Relaxed structures from a DFT study of interstitial O near the interface of orthorhombic HfO2(100) on amorphous SiO2

They can include metastable forms and reference structures, such as a clean host or a free molecule. Learned potentials proposed many of the starting structures, and made any amorphous part.

A periodic cell (Hf50O175Si37, charge +1, net moment 1 μB), relaxed in r2SCAN:
262
Lattice="11.2608 0 0 0.0512 11.2991 0 0 0 25.829" pbc="T T T"
O 11.15 10.22 0.013
O 6.688 1.073 0.124
O 2.862 6.004 0.161
O 4.928 7.627 0.204
O 9.254 1.898 0.292
O 0.32 6.751 0.322
O 7.224 8.833 0.26
O 4.838 4.124 0.413
O 2.435 10.902 0.375
Hf 2.397 1.829 0.922
Hf 9.061 4.106 0.93
Hf 1.076 4.937 0.912
Hf 3.534 9.27 1.047
Hf 11.237 8.572 1.167
Hf 6.789 10.681 1.228
Hf 5.868 2.778 1.337
Hf 4.608 5.86 1.271
Hf 10.416 0.603 1.412
Hf 8.185 7.372 1.389
O 8.74 10.689 1.736
O 4.213 1.581 1.776
O 10.854 3.676 1.822
O 6.544 6.169 1.862
O 1.839 8.412 1.874
O 0.937 1.082 2.436
O 7.662 3.311 2.405
O 2.011 3.387 2.413
O 5.313 10.046 2.389
O 9.882 7.894 2.541
O 8.85 5.576 2.562
O 4.144 7.874 2.628
O 6.459 1.005 2.706
O 3.22 5.562 2.658
O 10.987 10.182 2.656
O 0.714 6.094 2.942
O 5.283 3.972 3.03
O 7.469 8.603 2.998
O 3.009 10.663 3.026
O 9.756 1.602 3.106
Hf 4.585 0.502 3.581
Hf 0.253 2.83 3.583
Hf 7.021 5.085 3.62
Hf 2.403 7.29 3.585
Hf 9.223 9.653 3.684
Hf 5.617 8.549 3.942
Hf 7.908 1.799 3.99
Hf 3.407 4.047 3.992
Hf 10.258 6.269 3.989
Hf 1.25 10.826 3.957
O 3.467 1.944 4.454
O 10.282 4.204 4.502
O 5.787 6.485 4.471
O 1.225 8.733 4.49
O 8.042 11.038 4.518
O 0.493 1.276 5.01
O 7.255 3.546 5.039
O 9.509 8.069 5.036
O 5.028 10.309 5.02
O 2.718 5.796 5.1
O 1.652 3.526 5.196
O 8.415 5.797 5.193
O 3.901 8.043 5.227
O 10.649 10.332 5.233
O 6.128 1.287 5.289
O 9.102 2.005 5.748
O 4.631 4.233 5.714
O 0.142 6.497 5.722
O 6.888 8.777 5.695
O 2.43 11.026 5.719
Hf 2.281 1.783 6.242
Hf 4.538 6.313 6.24
Hf 0.048 8.591 6.23
Hf 6.804 10.847 6.248
Hf 9.055 4.06 6.253
Hf 10.307 0.618 6.574
Hf 5.821 2.861 6.627
Hf 1.337 5.101 6.619
Hf 8.067 7.385 6.562
Hf 3.626 9.629 6.588
O 10.875 3.933 7.146
O 6.379 6.188 7.107
O 1.891 8.512 7.121
O 8.616 10.773 7.146
O 4.093 1.72 7.187
O 0.814 1.121 7.58
O 9.837 7.922 7.625
O 7.596 3.414 7.692
O 3.122 5.628 7.662
O 5.387 10.193 7.677
O 8.742 5.65 7.819
O 4.263 7.917 7.821
O 10.974 10.155 7.787
O 6.474 1.145 7.926
O 1.966 3.362 7.89
O 0.736 6.225 8.329
O 7.475 8.502 8.342
O 9.716 1.716 8.409
O 5.232 3.943 8.404
O 3.051 10.758 8.353
Hf 2.464 7.39 8.818
Hf 9.155 9.689 8.831
Hf 4.701 0.626 8.925
Hf 0.163 2.869 8.902
Hf 6.923 5.183 8.867
Hf 1.195 10.804 9.098
Hf 10.153 6.406 9.162
Hf 7.877 1.897 9.294
Hf 3.403 4.012 9.288
Hf 5.659 8.665 9.265
O 5.713 6.588 9.719
O 1.186 8.729 9.664
O 10.288 4.345 9.812
O 3.491 1.944 9.934
O 8.135 11.168 9.897
O 0.564 1.226 10.1
O 2.712 5.794 10.212
O 9.528 8.132 10.229
O 10.618 10.349 10.316
O 5.007 10.407 10.334
O 7.267 3.684 10.373
O 8.352 5.94 10.387
O 3.793 8.153 10.421
O 6.124 1.44 10.574
O 1.582 3.513 10.573
O 4.623 4.271 11.013
O 0.053 6.584 11.002
O 6.904 8.893 10.992
O 2.222 10.862 11.003
O 9.101 2.173 11.104
Hf 9.013 4.234 11.445
Hf 4.436 6.359 11.369
Hf 0.05 8.677 11.382
Hf 2.154 1.569 11.456
Hf 6.747 10.943 11.629
Hf 9.996 0.436 11.657
Hf 1.224 5.225 11.798
Hf 8.142 7.49 11.858
Hf 3.528 9.609 12.025
Hf 5.91 3.056 12.066
O 6.285 6.217 12.341
O 1.88 8.379 12.28
O 10.818 3.951 12.479
O 8.469 11.04 12.543
O 0.297 1.456 12.625
O 3.007 5.811 12.77
O 9.809 8.16 12.834
O 3.497 0.92 12.852
O 8.793 5.757 12.938
O 4.556 7.885 12.883
O 10.971 10.253 12.891
O 6.119 1.273 13.076
O 5.222 10.354 13.088
O 1.914 3.257 13.2
O 7.536 3.722 13.186
Si 0.298 2.862 13.405
O 4.539 3.372 13.544
Si 5.912 7.318 13.556
O 7.239 8.171 13.589
Si 4.82 0.53 13.732
O 0.802 5.84 13.716
O 2.57 9.785 13.879
Si 10.287 9.232 13.978
Si 7.98 5.01 14.142
Si 3.164 3.474 14.346
Si 2.286 6.083 14.264
O 0.299 8.605 14.743
O 11.046 2.708 14.874
O 5.553 6.36 14.85
Si 1.868 8.862 15.027
O 2.864 4.846 15.127
O 6.841 5.724 15.14
O 2.607 7.425 15.072
O 9.192 9.587 15.102
O 4.751 0.674 15.352
O 2.828 2.301 15.413
O 9.014 4.838 15.374
O 0.385 0.297 15.926
Si 11.033 1.761 16.187
Si 4.074 1.818 16.328
O 9.546 7.307 16.363
O 4.994 3.162 16.476
O 1.891 9.552 16.499
O 9.476 1.561 16.565
Si 9.245 8.892 16.59
Si 9.489 5.722 16.673
O 10.885 5.04 17.139
Si 0.649 10.438 17.064
O 7.452 3.088 17.209
O 0.558 2.587 17.329
O 10.529 9.596 17.317
O 7.838 9.111 17.401
Si 5.998 3.596 17.677
O 3.653 1.374 17.829
Si 8.636 2.183 17.799
O 8.575 5.529 17.969
Si 11.074 3.774 18.147
O 6.048 5.158 18.119
O 1.039 11.193 18.44
O 7.976 0.981 18.642
O 9.672 3.103 18.655
Si 7.33 5.783 18.933
Si 7.107 8.878 18.864
O 5.546 2.736 18.97
O 5.488 9.01 19.135
Si 4.248 1.834 19.291
O 7.359 7.348 19.268
O 0.697 4.213 19.396
O 1.257 6.834 19.661
O 10.093 11.275 19.842
Si 8.456 0.089 19.9
O 7.814 9.933 19.868
Si 0.372 10.889 19.888
O 4.717 0.518 20.076
O 0.522 9.307 20.063
O 3.297 2.645 20.345
O 7.489 5.023 20.348
O 3.079 8.677 20.33
Si 1.174 5.379 20.375
Si 1.547 8.177 20.531
Si 4.687 8.74 20.544
O 2.653 5.088 20.925
O 1.001 0.419 21.082
O 5.105 4.324 21.149
O 8.087 0.87 21.244
O 5.181 7.39 21.299
Si 3.594 3.882 21.39
Si 6.609 4.592 21.631
O 5.057 9.875 21.646
Si 4.704 0.15 21.657
O 0.185 5.473 21.659
O 1.111 7.886 22.071
O 7.254 3.237 22.208
O 3.284 0.43 22.322
Si 7.28 1.643 22.373
Si 1.708 0.646 22.503
O 5.791 1.027 22.469
O 6.512 5.741 22.777
Si 0.458 6.585 22.807
Si 5.464 6.981 22.843
O 3.417 3.64 22.993
O 1.412 2.124 23.101
O 4.087 6.648 23.617
O 1.249 10.875 23.625
O 10.355 6.761 23.651
O 6.166 8.184 23.706
O 8.097 1.389 23.755
O 1.604 6.164 23.852
Si 2.531 2.829 24.084
Si 2.821 6.922 24.623
O 3.319 1.717 24.935
O 2.645 8.455 25.121
Si 7.891 1.914 25.238
Si 10.131 6.424 25.233
Si 5.86 8.657 25.201
Si 1.14 11.059 25.209
O 1.877 3.561 25.444
O 10.621 4.767 25.479
O 7.398 3.414 25.599
O 5.185 10.083 25.588
O 0.58 1.227 25.737
O 8.585 5.879 25.788
O 9.629 7.972 25.823

A periodic cell (Hf50O175Si37), relaxed in r2SCAN:
262
Lattice="11.2608 0 0 0.0512 11.2991 0 0 0 25.829" pbc="T T T"
O 11.157 10.239 0.025
O 6.716 1.081 0.122
O 2.866 6.025 0.159
O 4.927 7.659 0.203
O 9.28 1.906 0.284
O 0.338 6.766 0.32
O 7.236 8.848 0.259
O 4.863 4.147 0.419
O 2.447 10.927 0.373
Hf 2.414 1.844 0.942
Hf 9.084 4.113 0.942
Hf 1.091 4.963 0.958
Hf 3.547 9.311 1.086
Hf 11.264 8.585 1.169
Hf 6.821 10.697 1.24
Hf 5.888 2.793 1.341
Hf 4.623 5.89 1.267
Hf 10.434 0.618 1.428
Hf 8.206 7.384 1.393
O 8.772 10.702 1.733
O 4.24 1.588 1.765
O 10.876 3.68 1.835
O 6.561 6.184 1.861
O 1.859 8.418 1.888
O 0.966 1.086 2.442
O 7.69 3.314 2.405
O 2.033 3.392 2.432
O 5.336 10.045 2.377
O 9.915 7.896 2.537
O 8.874 5.585 2.56
O 4.165 7.874 2.626
O 6.485 1.011 2.704
O 3.247 5.559 2.656
O 11.013 10.19 2.662
O 0.745 6.091 2.935
O 5.316 3.962 3.038
O 7.503 8.623 2.981
O 3.035 10.662 2.998
O 9.785 1.615 3.11
Hf 4.617 0.507 3.583
Hf 0.287 2.834 3.602
Hf 7.05 5.088 3.627
Hf 2.439 7.289 3.601
Hf 9.263 9.651 3.697
Hf 5.655 8.549 3.936
Hf 7.938 1.806 4.001
Hf 3.443 4.047 4.006
Hf 10.289 6.271 3.999
Hf 1.281 10.83 3.962
O 3.492 1.947 4.438
O 10.32 4.208 4.506
O 5.817 6.484 4.462
O 1.272 8.739 4.492
O 8.088 11.049 4.502
O 0.524 1.277 5.008
O 7.293 3.55 5.042
O 9.555 8.064 5.027
O 5.065 10.304 4.977
O 2.757 5.797 5.108
O 1.69 3.529 5.21
O 8.456 5.792 5.178
O 3.938 8.042 5.216
O 10.697 10.327 5.239
O 6.164 1.287 5.281
O 4.669 4.233 5.717
O 0.194 6.493 5.715
O 6.943 8.775 5.651
O 2.474 11.036 5.702
O 9.142 2.006 5.752
Hf 0.1 8.586 6.246
Hf 6.852 10.842 6.242
Hf 2.311 1.786 6.253
Hf 9.102 4.064 6.267
Hf 4.574 6.316 6.252
Hf 10.345 0.614 6.591
Hf 5.863 2.861 6.631
Hf 8.108 7.384 6.555
Hf 3.657 9.628 6.571
Hf 1.389 5.106 6.651
O 6.419 6.175 7.085
O 1.935 8.51 7.127
O 8.666 10.759 7.139
O 4.133 1.72 7.15
O 10.93 3.939 7.155
O 0.859 1.112 7.577
O 9.891 7.908 7.602
O 5.405 10.189 7.568
O 7.639 3.415 7.688
O 3.183 5.622 7.683
O 8.775 5.646 7.798
O 4.298 7.924 7.801
O 11.02 10.152 7.8
O 6.54 1.137 7.909
O 2.025 3.355 7.916
O 0.799 6.221 8.339
O 7.523 8.497 8.274
O 9.781 1.724 8.404
O 5.265 3.895 8.426
O 3.093 10.759 8.366
Hf 9.209 9.659 8.844
Hf 4.751 0.636 8.888
Hf 0.226 2.848 8.921
Hf 6.94 5.191 8.88
Hf 2.547 7.398 8.864
Hf 10.2 6.373 9.145
Hf 1.247 10.742 9.133
Hf 5.705 8.643 9.236
Hf 7.94 1.931 9.284
Hf 3.446 4.014 9.343
O 1.228 8.698 9.649
O 5.685 6.541 9.664
O 10.303 4.303 9.8
O 8.284 11.221 9.888
O 3.567 1.913 10.017
O 0.677 1.19 10.098
O 5.283 10.437 10.093
O 2.733 5.797 10.233
O 9.607 8.097 10.181
O 10.683 10.309 10.335
O 7.295 3.692 10.377
O 8.395 5.929 10.355
O 6.205 1.471 10.543
O 3.901 8.169 10.476
O 1.627 3.492 10.596
O 7.099 8.91 10.839
O 11.272 6.509 11.005
O 9.134 2.172 11.117
O 4.649 4.275 11.069
O 2.233 10.767 11.139
Hf 4.423 6.425 11.43
Hf 0.135 8.6 11.417
Hf 2.208 1.491 11.504
Hf 9.03 4.237 11.452
Hf 6.832 10.945 11.495
Hf 10.009 0.392 11.647
Hf 1.236 5.212 11.807
Hf 8.191 7.505 11.798
Hf 5.905 2.997 12.033
O 6.343 6.349 12.122
O 1.826 8.177 12.302
O 10.835 3.927 12.462
Hf 3.226 9.55 12.538
O 5.283 9.983 12.509
O 8.493 11.031 12.546
O 0.32 1.426 12.605
O 2.994 5.755 12.789
O 9.839 8.136 12.833
O 8.758 5.728 12.948
O 10.984 10.237 12.93
O 3.458 0.711 13.003
O 6.045 1.13 13.019
O 1.926 3.199 13.22
O 7.436 3.728 13.197
O 4.555 7.628 13.255
Si 0.302 2.831 13.378
O 7.273 8.198 13.517
O 4.515 3.197 13.562
Si 6.074 7.164 13.57
O 0.798 5.755 13.749
Si 4.806 0.586 13.925
Si 10.25 9.226 13.987
O 5.145 10.221 13.952
Si 7.804 5.079 14.114
Si 2.272 6.076 14.285
O 2.484 9.836 14.334
Si 3.154 3.453 14.359
O 6.466 5.921 14.583
O 11.017 2.68 14.837
O 0.175 8.583 14.868
O 2.944 4.853 15.115
O 9.104 9.604 15.072
O 2.45 7.362 15.23
Si 1.72 8.81 15.287
O 4.833 0.892 15.52
O 2.787 2.349 15.497
O 8.685 4.935 15.461
O 0.299 0.275 15.976
Si 10.991 1.771 16.17
O 9.383 7.353 16.403
O 9.419 1.645 16.525
Si 4.027 1.96 16.457
O 4.894 3.332 16.633
Si 9.072 8.944 16.569
Si 9.35 5.768 16.698
O 1.617 9.414 16.805
O 10.766 5.049 17.039
Si 0.433 10.454 17.172
O 0.518 2.635 17.288
O 7.388 3.123 17.28
O 7.64 9.14 17.356
O 10.261 9.698 17.397
Si 8.61 2.221 17.794
Si 5.965 3.672 17.793
O 3.606 1.474 17.944
Si 11.024 3.825 18.088
O 8.58 5.571 18.093
O 6.046 5.234 18.218
O 0.711 0.032 18.494
O 8.022 0.971 18.611
O 9.654 3.128 18.653
Si 7.002 8.922 18.854
Si 7.327 5.85 19.037
O 5.542 2.797 19.085
O 5.388 9.023 19.144
O 0.66 4.314 19.316
O 7.331 7.422 19.319
Si 4.238 1.898 19.395
O 1.222 6.902 19.663
Si 8.357 0.123 19.937
O 7.699 9.984 19.85
Si 0.262 10.955 19.984
O 0.508 9.379 20.073
O 9.973 11.252 20.141
O 4.723 0.575 20.154
Si 1.133 5.435 20.347
O 3.284 2.692 20.45
O 3.038 8.719 20.404
O 7.479 5.092 20.451
Si 1.502 8.231 20.554
Si 4.645 8.772 20.584
O 2.605 5.136 20.913
O 0.968 0.502 21.113
O 7.858 0.971 21.19
O 5.061 4.441 21.195
O 5.167 7.424 21.319
Si 3.559 3.968 21.445
O 0.153 5.504 21.64
Si 4.676 0.175 21.728
Si 6.563 4.658 21.709
O 5.048 9.904 21.677
O 1.035 7.928 22.08
O 7.15 3.288 22.301
O 3.239 0.421 22.352
Si 7.186 1.692 22.428
Si 1.676 0.696 22.536
O 5.713 1.054 22.604
Si 0.429 6.602 22.807
O 6.486 5.803 22.853
Si 5.441 7.043 22.874
O 3.386 3.738 23.045
O 1.412 2.179 23.129
O 4.056 6.715 23.623
O 1.204 10.915 23.636
O 8.101 1.414 23.742
O 10.331 6.75 23.657
O 6.151 8.254 23.709
O 1.593 6.2 23.839
Si 2.529 2.875 24.121
Si 2.793 6.964 24.64
O 3.329 1.75 24.938
O 2.615 8.49 25.144
Si 7.915 1.925 25.239
Si 10.142 6.429 25.247
Si 5.861 8.697 25.217
Si 1.142 11.081 25.224
O 1.886 3.583 25.488
O 10.642 4.78 25.499
O 7.421 3.424 25.6
O 5.191 10.12 25.604
O 0.592 1.251 25.751
O 8.599 5.885 25.793
O 9.646 7.983 25.826

A periodic cell (Hf50O175Si37, charge -1, net moment 1 μB), relaxed in r2SCAN:
262
Lattice="11.2608 0 0 0.0512 11.2991 0 0 0 25.829" pbc="T T T"
O 9.651 7.97 0.021
O 11.171 10.208 0.031
O 6.71 1.073 0.122
O 2.883 6.009 0.143
O 4.951 7.627 0.215
O 9.277 1.898 0.295
O 0.355 6.762 0.321
O 7.247 8.837 0.273
O 4.861 4.132 0.407
O 2.452 10.909 0.393
Hf 2.405 1.829 0.951
Hf 9.083 4.11 0.955
Hf 1.107 4.956 0.967
Hf 3.56 9.294 1.1
Hf 11.259 8.568 1.199
Hf 6.812 10.69 1.248
Hf 5.881 2.785 1.346
Hf 4.622 5.863 1.285
Hf 10.429 0.601 1.435
Hf 8.2 7.373 1.412
O 8.761 10.69 1.739
O 4.231 1.583 1.778
O 10.875 3.674 1.835
O 6.562 6.167 1.869
O 1.868 8.405 1.879
O 0.956 1.073 2.448
O 7.676 3.308 2.413
O 2.02 3.375 2.424
O 5.333 10.036 2.396
O 3.198 5.547 2.632
O 8.865 5.575 2.572
O 4.167 7.854 2.637
O 9.9 7.889 2.561
O 6.474 1.003 2.698
O 11.002 10.181 2.667
O 0.718 6.091 2.938
O 5.293 3.987 3.018
O 7.49 8.602 3.005
O 3.031 10.648 3.015
O 9.77 1.603 3.108
Hf 4.612 0.501 3.605
Hf 0.266 2.824 3.61
Hf 7.041 5.083 3.643
Hf 2.428 7.284 3.612
Hf 9.25 9.646 3.718
Hf 7.92 1.797 4.01
Hf 3.419 4.04 4.003
Hf 10.269 6.267 4.02
Hf 5.643 8.539 3.966
Hf 1.273 10.819 3.977
O 3.474 1.94 4.438
O 10.294 4.199 4.507
O 5.805 6.474 4.474
O 1.237 8.726 4.48
O 8.056 11.036 4.509
O 0.508 1.268 5.016
O 7.266 3.542 5.047
O 5.049 10.297 5.016
O 2.736 5.782 5.09
O 9.525 8.063 5.053
O 1.666 3.517 5.19
O 8.435 5.791 5.206
O 3.915 8.027 5.216
O 10.676 10.324 5.236
O 6.128 1.283 5.256
O 9.113 1.995 5.744
O 4.646 4.219 5.702
O 0.17 6.49 5.717
O 6.909 8.762 5.694
O 2.461 11.015 5.707
Hf 2.292 1.773 6.265
Hf 9.071 4.05 6.284
Hf 4.551 6.301 6.261
Hf 0.07 8.587 6.255
Hf 6.825 10.852 6.265
Hf 10.324 0.615 6.613
Hf 5.829 2.848 6.647
Hf 1.349 5.084 6.638
Hf 8.079 7.383 6.607
Hf 3.648 9.614 6.605
O 10.89 3.916 7.142
O 6.392 6.172 7.122
O 1.923 8.477 7.095
O 8.648 10.734 7.133
O 4.117 1.699 7.165
O 0.848 1.092 7.585
O 9.871 7.902 7.629
O 5.412 10.171 7.65
O 7.612 3.402 7.708
O 3.132 5.609 7.65
O 8.751 5.64 7.83
O 4.312 7.881 7.795
O 11.008 10.148 7.783
O 6.53 1.118 7.856
O 1.963 3.334 7.866
O 0.747 6.184 8.327
O 9.733 1.698 8.389
O 5.232 3.925 8.398
O 7.501 8.497 8.354
O 3.075 10.695 8.351
Hf 2.495 7.372 8.829
Hf 4.759 0.602 8.931
Hf 0.179 2.839 8.941
Hf 6.941 5.149 8.889
Hf 9.205 9.679 8.851
Hf 1.236 10.744 9.144
Hf 10.191 6.374 9.185
Hf 7.875 1.908 9.333
Hf 3.365 3.938 9.322
Hf 5.66 8.644 9.295
O 1.145 8.671 9.602
O 10.247 4.307 9.776
O 5.82 6.57 9.802
O 3.441 1.849 9.888
O 8.264 11.192 9.925
O 0.573 1.167 10.092
O 2.692 5.764 10.199
O 9.537 8.116 10.219
O 3.804 8.125 10.324
O 10.665 10.292 10.322
O 5.102 10.371 10.26
O 6.143 1.368 10.416
O 7.26 3.698 10.429
O 8.36 5.943 10.399
O 1.575 3.474 10.574
O 4.544 4.134 10.977
O 11.221 6.525 11.042
O 6.971 8.912 11.036
O 9.141 2.192 11.077
O 2.247 10.77 11.083
Hf 4.392 6.3 11.315
Hf 0.142 8.6 11.414
Hf 2.149 1.523 11.468
Hf 9.037 4.234 11.462
Hf 9.946 0.393 11.61
Hf 6.69 11.003 11.607
Hf 8.202 7.51 11.781
Hf 1.283 5.342 11.992
O 1.864 8.137 12.18
Hf 5.869 3.388 12.314
Hf 3.421 9.397 12.262
O 10.834 4.049 12.518
O 5.932 5.583 12.533
O 0.241 1.49 12.576
O 8.42 11.067 12.553
O 4.781 7.791 12.67
O 3.153 5.694 12.802
O 3.423 1.008 12.939
O 8.772 5.823 12.896
O 9.753 8.223 12.859
O 10.963 10.295 12.874
O 6.042 1.404 12.973
O 5.212 10.434 13.048
O 1.889 3.253 13.227
O 7.731 3.7 13.32
Si 0.274 2.881 13.367
O 6.916 7.845 13.52
Si 4.801 0.605 13.697
O 4.485 3.394 13.728
O 1.098 5.971 13.803
Si 5.701 6.687 13.828
Si 10.264 9.318 13.976
O 2.75 9.674 14.127
Si 8.092 5.078 14.185
Si 3.052 3.447 14.449
Si 2.724 6.168 14.464
O 11.006 2.761 14.836
O 6.856 5.896 14.821
O 4.418 6.488 14.751
O 0.255 8.789 14.814
O 9.091 9.611 15.063
Si 1.839 8.886 15.21
O 4.82 0.725 15.336
O 2.709 4.741 15.291
O 9.146 4.962 15.404
O 2.783 2.218 15.482
O 2.321 7.401 15.471
O 0.339 0.384 15.918
Si 11.015 1.858 16.161
Si 4.082 1.793 16.341
O 4.969 3.158 16.531
O 9.539 7.42 16.455
O 9.463 1.663 16.561
Si 9.159 8.994 16.579
Si 9.527 5.832 16.726
O 1.77 9.642 16.671
Si 0.527 10.563 17.097
O 0.544 2.703 17.288
O 7.441 3.13 17.261
O 10.905 5.189 17.279
O 10.362 9.787 17.341
O 7.724 9.171 17.365
Si 5.973 3.612 17.708
Si 8.653 2.246 17.821
O 3.7 1.336 17.863
O 8.532 5.573 17.956
O 6.008 5.178 18.14
Si 11.088 3.849 18.173
O 0.778 0.096 18.463
O 8.06 1.001 18.651
O 9.686 3.166 18.681
Si 7.036 8.917 18.835
Si 7.296 5.82 18.924
O 5.559 2.752 19.018
O 7.303 7.389 19.241
O 5.426 9.05 19.151
Si 4.265 1.838 19.318
O 0.727 4.209 19.443
O 1.284 6.85 19.681
O 7.752 9.957 19.846
Si 8.415 0.097 19.935
O 0.587 9.355 19.948
Si 0.326 10.935 19.925
O 4.746 0.544 20.134
O 10.033 11.209 20.095
O 7.477 5.074 20.349
O 3.308 2.657 20.368
Si 1.19 5.397 20.399
O 3.078 8.698 20.424
Si 1.536 8.213 20.525
Si 4.686 8.775 20.588
O 2.662 5.106 20.964
O 1.009 0.427 21.112
O 7.945 0.892 21.233
O 5.104 4.354 21.177
O 5.213 7.425 21.317
Si 3.599 3.892 21.417
Si 6.612 4.63 21.637
Si 4.707 0.178 21.713
O 0.189 5.509 21.672
O 5.081 9.905 21.691
O 1 7.969 22.044
O 7.254 3.277 22.221
O 3.275 0.427 22.353
Si 7.239 1.685 22.407
Si 1.703 0.657 22.536
O 5.746 1.086 22.559
O 6.533 5.773 22.79
Si 0.441 6.64 22.809
Si 5.487 7.012 22.862
O 3.421 3.644 23.017
O 1.412 2.138 23.127
O 4.107 6.674 23.621
O 1.245 10.88 23.648
O 10.348 6.767 23.671
O 6.189 8.211 23.725
O 8.109 1.421 23.753
O 1.626 6.252 23.816
Si 2.535 2.837 24.115
Si 2.843 6.96 24.633
O 3.322 1.716 24.949
O 2.681 8.487 25.134
Si 5.877 8.667 25.227
Si 1.154 11.055 25.236
Si 7.913 1.922 25.25
Si 10.153 6.425 25.259
O 1.89 3.57 25.473
O 10.648 4.778 25.507
O 7.42 3.42 25.609
O 5.204 10.093 25.608
O 0.59 1.224 25.752
O 8.604 5.879 25.801
